First-principles data

r²SCAN predicts that Y4NiRh3 (Pmmm) has an elongation of the equilibrium crystal habit of 1, an equilibrium morphology flatness of 1.007, a weighted surface energy of the Wulff shape of 1.33 J m⁻², a ΔE<sub>f</sub> (5 nm particle) of -0.523 eV atom⁻¹ and a Wadell sphericity of the Wulff polyhedron of 0.95.

r²SCAN+D4 gives Bi3Sb (R3m) an elongation of the equilibrium crystal habit of 1.

r²SCAN gives Y<sub>2</sub>W<sub>3</sub>Ge<sub>4</sub> (No. 62) an elongation of the equilibrium crystal habit of 1.08, an equilibrium morphology flatness of 1.01, a dominant facet family's share of the equilibrium crystal shape (ECS) area of 24 %, a weighted surface energy of the Wulff shape of 1.48 J m⁻², a ΔE<sub>f</sub> (5 nm particle) of -0.164 eV atom⁻¹ and a Wadell sphericity of the Wulff polyhedron of 0.94.

r²SCAN gives NbMoB (No. 63) an elongation of the equilibrium crystal habit of 1, an equilibrium morphology flatness of 1, a dominant facet family's share of the equilibrium crystal shape (ECS) area of 30 %, a weighted surface energy of the Wulff shape of 3.20 J m⁻², a ΔE<sub>f</sub> (5 nm particle) of -0.235 eV atom⁻¹ and a Wadell sphericity of the Wulff polyhedron of 0.96.

r²SCAN predicts that CoIr (P-6m2) has an elongation of the equilibrium crystal habit of 1, an equilibrium morphology flatness of 1.02, a dominant facet family's share of the equilibrium crystal shape (ECS) area of 36 %, a weighted surface energy of the Wulff shape of 2.468 J m⁻², a ΔE<sub>f</sub> (5 nm particle) of 0.262 eV atom⁻¹ and a Wadell sphericity of the Wulff polyhedron of 0.95.

r²SCAN predicts that Ba<sub>4</sub>Hf<sub>3</sub>O<sub>10</sub> (No. 139) has an elongation of the equilibrium crystal habit of 1, an equilibrium morphology flatness of 1.88, a dominant facet family's share of the equilibrium crystal shape (ECS) area of 50 %, a weighted surface energy of the Wulff shape of 0.89 J m⁻², a ΔE<sub>f</sub> (5 nm particle) of -3.434 eV atom⁻¹ and a Wadell sphericity of the Wulff polyhedron of 0.82.

r²SCAN predicts that Hf<sub>3</sub>Ge (No. 221) has an elongation of the equilibrium crystal habit of 1, an equilibrium morphology flatness of 1, a dominant facet family's share of the equilibrium crystal shape (ECS) area of 48 %, a weighted surface energy of the Wulff shape of 1.719 J m⁻², a ΔE<sub>f</sub> (5 nm particle) of -0.007 eV atom⁻¹ and a Wadell sphericity of the Wulff polyhedron of 0.95.

r²SCAN+rVV10 predicts that SrTiSi<sub>2</sub>O<sub>7</sub> (No. 63) has an elongation of the equilibrium crystal habit of 1.128, a dominant facet family's share of the equilibrium crystal shape (ECS) area of 49 % and a weighted surface energy of the Wulff shape of 1.00 J m⁻².

r²SCAN+rVV10 gives Y4IrSe3 (Cmmm) an elongation of the equilibrium crystal habit of 1, an equilibrium morphology flatness of 1.009, a dominant facet family's share of the equilibrium crystal shape (ECS) area of 53 %, a weighted surface energy of the Wulff shape of 0.93 J m⁻², a ΔE<sub>f</sub> (5 nm particle) of -1.569 eV atom⁻¹ and a Wadell sphericity of the Wulff polyhedron of 0.86.

r²SCAN gives Fe<sub>13</sub>Ir<sub>3</sub> (No. 123) an elongation of the equilibrium crystal habit of 1, an equilibrium morphology flatness of 1, a weighted surface energy of the Wulff shape of 2.625 J m⁻², a ΔE<sub>f</sub> (5 nm particle) of 0.118 eV atom⁻¹ and a Wadell sphericity of the Wulff polyhedron of 0.98.

r²SCAN gives Ni<sub>7</sub>Rh<sub>3</sub> (No. 12) an elongation of the equilibrium crystal habit of 1.008, an equilibrium morphology flatness of 1, a weighted surface energy of the Wulff shape of 2.11 J m⁻², a ΔE<sub>f</sub> (5 nm particle) of 0.216 eV atom⁻¹ and a Wadell sphericity of the Wulff polyhedron of 0.92.

r²SCAN+rVV10 gives KZnSb (P63/mmc) an elongation of the equilibrium crystal habit of 1, an equilibrium morphology flatness of 1.22, a dominant facet family's share of the equilibrium crystal shape (ECS) area of 40 %, a weighted surface energy of the Wulff shape of 0.55 J m⁻², a ΔE<sub>f</sub> (5 nm particle) of -0.369 eV atom⁻¹ and a Wadell sphericity of the Wulff polyhedron of 0.96.

optB86b-vdW gives cinnabar-type HgTe an elongation of the equilibrium crystal habit of 1.167, an equilibrium morphology flatness of 1, a dominant facet family's share of the equilibrium crystal shape (ECS) area of 39 %, a weighted surface energy of the Wulff shape of 0.32 J m⁻², a ΔE<sub>f</sub> (5 nm particle) of 0.004 eV atom⁻¹ and a Wadell sphericity of the Wulff polyhedron of 0.94.

r²SCAN+rVV10 predicts that spinel CdAl<sub>2</sub>O<sub>4</sub> (remark: with most of the surface rearranged) has an elongation of the equilibrium crystal habit of 1, an equilibrium morphology flatness of 1, a weighted surface energy of the Wulff shape of 1.595 J m⁻², a ΔE<sub>f</sub> (5 nm particle) of -2.614 eV atom⁻¹ and a Wadell sphericity of the Wulff polyhedron of 0.95.

r²SCAN gives SrLaCuSe3 (Pnma) an elongation of the equilibrium crystal habit of 1.21, an equilibrium morphology flatness of 1.16, a dominant facet family's share of the equilibrium crystal shape (ECS) area of 27 %, a weighted surface energy of the Wulff shape of 0.587 J m⁻², a ΔE<sub>f</sub> (5 nm particle) of -1.703 eV atom⁻¹ and a Wadell sphericity of the Wulff polyhedron of 0.93.

r²SCAN predicts that Co<sub>5</sub>O<sub>8</sub> (No. 216) has an elongation of the equilibrium crystal habit of 1, an equilibrium morphology flatness of 1, a weighted surface energy of the Wulff shape of 0.941 J m⁻² and a ΔE<sub>f</sub> (5 nm particle) of -1.136 eV atom⁻¹.

r²SCAN predicts that Nb<sub>10</sub>Ge<sub>7</sub> (No. 162) has an elongation of the equilibrium crystal habit of 1, an equilibrium morphology flatness of 1.1, a dominant facet family's share of the equilibrium crystal shape (ECS) area of 17.5 %, a weighted surface energy of the Wulff shape of 1.93 J m⁻², a ΔE<sub>f</sub> (5 nm particle) of -0.271 eV atom⁻¹ and a Wadell sphericity of the Wulff polyhedron of 0.98.

r²SCAN predicts that HfZrN<sub>2</sub> (No. 166) has an elongation of the equilibrium crystal habit of 1, an equilibrium morphology flatness of 1, a dominant facet family's share of the equilibrium crystal shape (ECS) area of 99 %, a weighted surface energy of the Wulff shape of 1.62 J m⁻² and a ΔE<sub>f</sub> (5 nm particle) of -1.742 eV atom⁻¹.

r²SCAN+rVV10 predicts that Ba<sub>3</sub>Ag<sub>4</sub>Bi<sub>4</sub> (No. 71) has an elongation of the equilibrium crystal habit of 1.05, an equilibrium morphology flatness of 1.23, a dominant facet family's share of the equilibrium crystal shape (ECS) area of 28 %, a weighted surface energy of the Wulff shape of 0.67 J m⁻², a ΔE<sub>f</sub> (5 nm particle) of -0.480 eV atom⁻¹ and a Wadell sphericity of the Wulff polyhedron of 0.95.

r²SCAN+rVV10 predicts that La<sub>4</sub>Au<sub>2</sub>O (No. 64) has an elongation of the equilibrium crystal habit of 1.01, an equilibrium morphology flatness of 1.035, a dominant facet family's share of the equilibrium crystal shape (ECS) area of 19 %, a weighted surface energy of the Wulff shape of 1.04 J m⁻², a ΔE<sub>f</sub> (5 nm particle) of -1.149 eV atom⁻¹ and a Wadell sphericity of the Wulff polyhedron of 0.97.

r²SCAN+D4 gives Bi4Se3 (R-3m) an elongation of the equilibrium crystal habit of 1, an equilibrium morphology flatness of 3.39, a dominant facet family's share of the equilibrium crystal shape (ECS) area of 64 %, a weighted surface energy of the Wulff shape of 0.25 J m⁻², a ΔE<sub>f</sub> (5 nm particle) of -0.220 eV atom⁻¹ and a Wadell sphericity of the Wulff polyhedron of 0.70.

r²SCAN gives Y<sub>5</sub>W<sub>2</sub>O<sub>12</sub> (No. 12) an elongation of the equilibrium crystal habit of 1.15, an equilibrium morphology flatness of 1.25, a dominant facet family's share of the equilibrium crystal shape (ECS) area of 49 %, a weighted surface energy of the Wulff shape of 1.25 J m⁻², a ΔE<sub>f</sub> (5 nm particle) of -3.233 eV atom⁻¹ and a Wadell sphericity of the Wulff polyhedron of 0.90.

r²SCAN predicts that Zr<sub>2</sub>O (No. 149) has an elongation of the equilibrium crystal habit of 1, an equilibrium morphology flatness of 1.06, a dominant facet family's share of the equilibrium crystal shape (ECS) area of 39.8 %, a weighted surface energy of the Wulff shape of 1.76 J m⁻², a ΔE<sub>f</sub> (5 nm particle) of -1.733 eV atom⁻¹ and a Wadell sphericity of the Wulff polyhedron of 0.94.

r²SCAN predicts that Ba<sub>6</sub>SrZr(BO<sub>3</sub>)<sub>6</sub> (No. 148) has an elongation of the equilibrium crystal habit of 1.17, an equilibrium morphology flatness of 1, a dominant facet family's share of the equilibrium crystal shape (ECS) area of 47 %, a weighted surface energy of the Wulff shape of 0.81 J m⁻², a ΔE<sub>f</sub> (5 nm particle) of -3.007 eV atom⁻¹ and a Wadell sphericity of the Wulff polyhedron of 0.924.

r²SCAN gives gamma-CuTi-type TiAg an elongation of the equilibrium crystal habit of 1, an equilibrium morphology flatness of 1.7, a dominant facet family's share of the equilibrium crystal shape (ECS) area of 33 %, a weighted surface energy of the Wulff shape of 1.46 J m⁻², a ΔE<sub>f</sub> (5 nm particle) of 0.154 eV atom⁻¹ and a Wadell sphericity of the Wulff polyhedron of 0.90.

r²SCAN gives NaAgGa2O4 (I-4) an elongation of the equilibrium crystal habit of 1.07, an equilibrium morphology flatness of 1, a dominant facet family's share of the equilibrium crystal shape (ECS) area of 45 %, a weighted surface energy of the Wulff shape of 1.178 J m⁻², a ΔE<sub>f</sub> (5 nm particle) of -1.569 eV atom⁻¹ and a Wadell sphericity of the Wulff polyhedron of 0.95.

r²SCAN predicts that ZnMoN<sub>2</sub> (No. 186) has an elongation of the equilibrium crystal habit of 1, an equilibrium morphology flatness of 1.04 and a Wadell sphericity of the Wulff polyhedron of 0.97.

r²SCAN predicts that Y<sub>2</sub>TiN<sub>3</sub> (No. 71) has an elongation of the equilibrium crystal habit of 1.01, an equilibrium morphology flatness of 1.016, a weighted surface energy of the Wulff shape of 1.04 J m⁻², a ΔE<sub>f</sub> (5 nm particle) of -1.676 eV atom⁻¹ and a Wadell sphericity of the Wulff polyhedron of 0.82.

r²SCAN+rVV10 predicts that La<sub>3</sub>Sc (No. 221) has an elongation of the equilibrium crystal habit of 1, an equilibrium morphology flatness of 1, a weighted surface energy of the Wulff shape of 1.035 J m⁻², a ΔE<sub>f</sub> (5 nm particle) of 0.311 eV atom⁻¹ and a Wadell sphericity of the Wulff polyhedron of 0.96.

r²SCAN predicts that LaB<sub>12</sub> (No. 225) has an elongation of the equilibrium crystal habit of 1, an equilibrium morphology flatness of 1, a weighted surface energy of the Wulff shape of 2.32 J m⁻², a ΔE<sub>f</sub> (5 nm particle) of -0.038 eV atom⁻¹, a Wadell sphericity of the Wulff polyhedron of 0.98 and a relative area of the {100} form in the equilibrium morphology of 0.0 %.

r²SCAN predicts that Sr2ScSbO6 (P21/c) has an elongation of the equilibrium crystal habit of 1.01, an equilibrium morphology flatness of 1.03, a dominant facet family's share of the equilibrium crystal shape (ECS) area of 30 %, a weighted surface energy of the Wulff shape of 1.403 J m⁻², a ΔE<sub>f</sub> (5 nm particle) of -2.817 eV atom⁻¹ and a Wadell sphericity of the Wulff polyhedron of 0.93.

r²SCAN gives PrMnSi (No. 129) an elongation of the equilibrium crystal habit of 1, an equilibrium morphology flatness of 1.58, a dominant facet family's share of the equilibrium crystal shape (ECS) area of 34 %, a weighted surface energy of the Wulff shape of 1.12 J m⁻², a ΔE<sub>f</sub> (5 nm particle) of -0.400 eV atom⁻¹ and a Wadell sphericity of the Wulff polyhedron of 0.89.